DFT-r2SCAN run on CaY8 (I4/mmm) finished: electrons per atom (filled shells, Y 4d) = 2.1, band centre from the Fermi level (filled shells, Y 4d) = -0.92 eV
DFT-r2SCAN run on Ba2Ag3Zn4In (P-4m2) finished: electrons per atom (filled shells, Ba 5p) = 6.0, band centre from the Fermi level (filled shells, Ba 5p) = -13.87 eV, electrons per atom (filled shells, Ag 4d) = 9.9, band centre from the Fermi level (filled shells, Ag 4d) = -5.10 eV, electrons per atom (filled shells, Zn 3d) = 10, band centre from the Fermi level (filled shells, Zn 3d) = -7.49 eV